ScMnCl5 (C2/c) was studied in r2SCAN+U+rVV10, where its 3d-projected electron count per Mn site in the occupied bands equals 5.2, its band center ε_3d − E_VBM of occupied Mn states equals -2.39 eV, its 3d-projected electron count per Sc site in the occupied bands equals 1.5, its 3p-projected electron count per Cl site in the occupied bands equals 5.5 and its band center ε_3p − E_VBM of occupied Cl states equals -1.80 eV.
Pd3ScGe2 (C2/m) was studied in DFT-r2SCAN, where its 3d-projected electron count per Sc site in the occupied bands equals 1.7, its centroid of the occupied Sc 3d PDOS (EF = 0) equals -2.09 eV, its 4d-projected electron count per Pd site in the occupied bands equals 9.3, its centroid of the occupied Pd 4d PDOS (EF = 0) equals -3.67 eV, its 4s-projected electron count per Ge site in the occupied bands equals 1.4 and its centroid of the occupied Ge 4s PDOS (EF = 0) equals -9.25 eV.
Sn8MgCa2 (P4/mmm) was studied in DFT-r2SCAN, where its 5s-projected electron count per Sn site in the occupied bands equals 1.7, its centroid of the occupied Sn 5s PDOS (EF = 0) equals -6.87 eV, its 5p-projected electron count per Sn site in the occupied bands equals 2.8 and its centroid of the occupied Sn 5p PDOS (EF = 0) equals -2.77 eV.
C8H7CuF3N4O4S (Cc) was studied in r2SCAN+rVV10, where its 2p-projected electron count per F site in the occupied bands equals 5.1 and its band center ε_2p − E_VBM of occupied F states equals -6.60 eV.
Within DFT-r2SCAN, InAuCuPt (I-4m2) is found to have a 5d-projected electron count per Pt site in the occupied bands of 9.1, a centroid of the occupied Pt 5d PDOS (EF = 0) of -3.38 eV, a 3d-projected electron count per Cu site in the occupied bands of 9.8, a centroid of the occupied Cu 3d PDOS (EF = 0) of -2.78 eV, a 5d-projected electron count per Au site in the occupied bands of 9.6 and a centroid of the occupied Au 5d PDOS (EF = 0) of -5.34 eV.
Within r2SCAN+rVV10, C6H12Li2O12S2 (P-1) is found to have a 3p-projected electron count per S site in the occupied bands of 1.3 and a band center ε_3p − E_VBM of occupied S states of -7.24 eV.
La2MgNi4As3 (P-4m2) was studied in DFT-r2SCAN, where its 4s-projected electron count per As site in the occupied bands equals 1.5, its centroid of the occupied As 4s PDOS (EF = 0) equals -11.71 eV, its 4p-projected electron count per As site in the occupied bands equals 3.9 and its centroid of the occupied As 4p PDOS (EF = 0) equals -4.04 eV.
Zn3Cu13 (P-6m2) was studied in DFT-r2SCAN, where its 3d-projected electron count per Cu site in the occupied bands equals 9.8, its centroid of the occupied Cu 3d PDOS (EF = 0) equals -3.16 eV, its 3d-projected electron count per Zn site in the occupied bands equals 10 and its centroid of the occupied Zn 3d PDOS (EF = 0) equals -7.70 eV.
Within DFT-r2SCAN, Pt2PdRh4 (R-3m) is found to have a 4d-projected electron count per Rh site in the occupied bands of 8.2, a centroid of the occupied Rh 4d PDOS (EF = 0) of -2.87 eV, a 4d-projected electron count per Pd site in the occupied bands of 9.2, a centroid of the occupied Pd 4d PDOS (EF = 0) of -3.10 eV, a 5d-projected electron count per Pt site in the occupied bands of 8.9 and a centroid of the occupied Pt 5d PDOS (EF = 0) of -3.87 eV.
AuSbPo (C2/c) was studied in r2SCAN+rVV10, where its 6p-projected electron count per Po site in the occupied bands equals 4.2 and its centroid of the occupied Po 6p PDOS (EF = 0) equals -2.93 eV.
Within DFT-r2SCAN, Pt4Sc2Si3 (Cmce) is found to have a 3d-projected electron count per Sc site in the occupied bands of 1.8, a centroid of the occupied Sc 3d PDOS (EF = 0) of -2.60 eV, a 5d-projected electron count per Pt site in the occupied bands of 8.9, a centroid of the occupied Pt 5d PDOS (EF = 0) of -4.52 eV, a 3p-projected electron count per Si site in the occupied bands of 3.0 and a centroid of the occupied Si 3p PDOS (EF = 0) of -4.77 eV.
RhIn3 (P42/mnm) was studied in DFT-r2SCAN, where its 4d-projected electron count per Rh site in the occupied bands equals 8.5, its centroid of the occupied Rh 4d PDOS (EF = 0) equals -3.00 eV, its 5s-projected electron count per In site in the occupied bands equals 1.1, its centroid of the occupied In 5s PDOS (EF = 0) equals -5.95 eV, its 5p-projected electron count per In site in the occupied bands equals 1.9 and its centroid of the occupied In 5p PDOS (EF = 0) equals -3.69 eV.